DFT results

Crystal & Case & Functional & Remark & Common logarithm of k_des in s⁻¹ for the molecularly adsorbed species leaving intact at 150 °C \\
\hline
clean C54-TiSi2(001) & tricarbonyl(trimethylenemethane)ruthenium adsorbed on a full inhibitor layer of pyridine (bound by pyridine → C5H4N* + H*; 3.8 per nm²), slab cell with a surface area of 1.57 nm² & transition-state theory on rev-vdW-DF2//r2SCAN+rVV10 & not checked against measurements; the slab has a lower form; with estimated vibrations & 12.0 \\